Simulation summary

CaPt3Ga4 (space group P4/mmm, #123) was studied in DFT (PBEsol) (remark: without LO-TO splitting), where its highest zone-center phonon frequency equals 207 cm-1.
Within WC, Cu3Au-type TiIr3 (+2% biaxial strain in (111), no Poisson relaxation) is found to have a density of states within about 0.2 eV of the Fermi level of 0.739 states/eV per atom and a mean Fermi velocity of 4.539 10⁵ m/s.